- Fe3 Mo2 Si1 (P6_3/mmc): DFT-r2SCAN highest magnetic moment on any atom 2.48 Bohr magnetons, saturation magnetization 1.13 T, absolute DOS spin polarization at EF 9 %, energy change from FM to the most stable non-FM ordering 15 meV per magnetic atom
- Co4 Ga1 Y4 (C2/m): r2SCAN+rVV10 (remark: the magnetic order is undecided) highest magnetic moment on any atom 1.41 Bohr magnetons, saturation magnetization 0.00 T, absolute DOS spin polarization at EF 0.00 %, energy change from FM to the most stable non-FM ordering 0.0 meV per magnetic atom
- Cr4 K1 O8 (I4/m): DFT-r2SCAN highest magnetic moment on any atom 1.94 Bohr magnetons, saturation magnetization 0.75 T, absolute DOS spin polarization at EF 100 %, energy change from FM to the most stable non-FM ordering 10 meV per magnetic atom; vs experiment: saturation moment per atom 0.68 μB
- Cr1 In2 Te4 (C2/m): HSE06+D3 (remark: the magnetic order is undecided) highest magnetic moment on any atom 3.66 Bohr magnetons, saturation magnetization 0.00 T, energy change from FM to the most stable non-FM ordering -78 meV per magnetic atom
- Fe13 Si3 (Pm-3m): DFT-r2SCAN highest magnetic moment on any atom 2.85 Bohr magnetons, saturation magnetization 2.01 T, absolute DOS spin polarization at EF 48 %, energy change from FM to the most stable non-FM ordering 94 meV per magnetic atom
- Ba2 F20 Fe1 Zr3 (P1): DFT-r2SCAN (remark: the magnetic order is undecided) highest magnetic moment on any atom 3.06 Bohr magnetons, saturation magnetization 0.11 T, energy change from FM to the most stable non-FM ordering 0.0 meV per magnetic atom
- orthorhombic MnNiGe: DFT-r2SCAN (remark: the magnetic order is undecided) highest magnetic moment on any atom 3.54 Bohr magnetons, saturation magnetization 0.98 T, absolute DOS spin polarization at EF 3 %, energy change from FM to the most stable non-FM ordering 4 meV per magnetic atom
- Hf1 Mo1 O4 (Cmmm): DFT-r2SCAN (remark: the magnetic order is undecided) highest magnetic moment on any atom 1.16 Bohr magnetons, saturation magnetization 0.32 T, energy change from FM to the most stable non-FM ordering 2 meV per magnetic atom
- Ba12Sr4MnTi15O48 (Cm): r2SCANh (remark: the magnetic order is undecided) highest magnetic moment on any atom 2.48 Bohr magnetons, saturation magnetization 0.03 T
- Gd1 Te3 (Cmcm): optB88-vdW (remark: the magnetic order is undecided) highest magnetic moment on any atom 6.93 Bohr magnetons, saturation magnetization 0.00 T, absolute DOS spin polarization at EF 0.00 %
- V3Mn2Ru (P-3m1): DFT-r2SCAN highest magnetic moment on any atom 2.91 Bohr magnetons, saturation magnetization 0.07 T, absolute DOS spin polarization at EF 37 %
- Al3 Pr4 Si1 (Pmm2): DFT-r2SCAN (remark: 4f moments left out) highest magnetic moment on any atom 0.18 Bohr magnetons, saturation magnetization 0.00 T, absolute DOS spin polarization at EF 0.00 %, energy change from FM to the most stable non-FM ordering -5 meV per magnetic atom